Computed values

compound; case; theory; remark; Hill-averaged bulk modulus [GPa]; shear modulus (Voigt–Reuss–Hill average) [GPa]
polar orthorhombic (Pca21) ZrO2 with N on 6.25% of the anion sites and compensating vacancies on 3.12% of the O sites; stress-free, Zr32O58N4 cell; r²SCAN; "not checked against measurements; the polar phase is strongly distorted; a more distorted form of the stress-free polar phase is lower"; 211; 95